Simulation summary

When the (11-20) surface of In2Al2P3As (P3m1) (10.1 Å film) is calculated with mBEEF, the electron affinity is 3.8 eV.

When the (001) surface of MgNb2S4 (Pnnm) (8.4 Å film) is calculated with TASK, the electron affinity is 3.6 eV.

We ran HSE12 on a (110) slab of CsIF (I4/mmm, No. 139) (12.3 Å film) and found that its electron affinity is 2.5 eV.

When a (100) slab of ScAgSe₂ (P2₁2₁2₁, No. 19) (4.0 Å film) is calculated with HISS+SOC, the electron affinity is 3.6 eV.

We ran hybrid DFT (HSE06) on a (100) slab of CdSnO₃ (Pnma, No. 62) (11.2 Å film) and found that its electron affinity is 4.8 eV.

When a (010) slab of In₂GaP₂Sb (Imm2, No. 44) (6.3 Å film) is calculated with r2SCAN+D3(BJ), the electron affinity is 4.2 eV.

When a (010) slab of RbVO₃ (Pbcm, No. 57) (17.0 Å film) is calculated with DFT (r2SCAN), the electron affinity is 3.3 eV.

When the (100) surface of YBiV2O8 (I-4m2) (3.6 Å film) is calculated with hybrid DFT (HSE06), the electron affinity is 3.2 eV.

When a (11-20) slab of CuGaTe₂ (P3m1, No. 156) (8.5 Å film) is calculated with DFT (r2SCAN), the electron affinity is 4.0 eV.

We ran hybrid DFT (HSE06) on the (010) surface of Be2ZnSe3 (Cc) (11.3 Å film) and found that its electron affinity is 2.9 eV.

When a (11-20) slab of TlCdInBr₆ (P312, No. 149) (14.0 Å film) is calculated with HISS, the electron affinity is 3.9 eV.

We ran TM on a (110) slab of Pb₇S₃Se₄ (C2/m, No. 12) (8.3 Å film) and found that its electron affinity is 3.6 eV.

We ran HISS on the (010) surface of BaSrCrO4 (P21/m) (8.7 Å film) and found that its electron affinity is 1.8 eV.

When the (100) surface of Rb2KTcO4 (I-4) (9.5 Å film) is calculated with SCAN+rVV10, the electron affinity is 2.7 eV.

When a (11-20) slab of CdHg₃ZnTe₅ (R3m, No. 160) (6.8 Å film) is calculated with DFT (LDA), the electron affinity is 4.1 eV.

When a (010) slab of SnSi₈C (Cm, No. 8) (3.7 Å film) is calculated with DFT (PBEsol), the electron affinity is 4.4 eV.

We ran MS2 on V substituting for Pt (next to 3 Se and 3 Te) in a sheet of Pt3Se4Te2 (1 in 9) (remark: doubtful) and found that its electron affinity is 4.8 eV.

We ran DFT (LDA) on a (100) slab of CdAs₂ (Pna2₁, No. 33) (10.3 Å film) and found that its electron affinity is 3.7 eV.

When a (11-20) slab of ScIn₂N₃ (P3m1, No. 156) (3.5 Å film) is calculated with hybrid DFT (HSE06), the electron affinity is 2.8 eV.

When the (010) surface of Ag2Se (Pnma) (9.6 Å film) is calculated with DFT (r2SCAN), the electron affinity is 4.4 eV.

We ran MS2 on a (100) slab of MgCdZn₃Te₅ (Imm2, No. 44) (8.8 Å film) and found that its electron affinity is 3.5 eV.

We ran r2SCAN+D3(BJ) on a two-dimensional structure of BaV₂F₁₂ (P1, No. 1) (2 layers) and found that its electron affinity is 6.9 eV.

When a sheet of CdI2 (P-3m1) (2 layers) is calculated with mBEEF, the electron affinity is 4.0 eV.

We ran WC on a (010) slab of BiTaO₄ (Cm, No. 8) (3.9 Å film) and found that its electron affinity is 3.2 eV.